Calculated properties

1. MgZnO2 in P4/mmm, +3% shear strain between [001] and [100]: GGA-PBEsol isotropic shear modulus μ (Hill approximation) 95.86 GPa, modulus of elasticity (Hill average) 242.9 GPa, E_strained − E_unstrained 2.986 meV per atom, shear stress 3.340 GPa, ν_H 0.267
2. cubic NaO₄Cl: GW (G0W0 from PBE) calculated energy gap 7.67 eV
3. rock-salt silver bromide in Fm-3m: GGA-PBE conduction-band effective mass 0.20 m0 [measured: electron mass 0.29 m_e (weighted average over directions)]
4. half-Heusler YNiSb, uniaxial strain ∥ [001]: -1.5%: HSEsol calculated energy gap 0.38 eV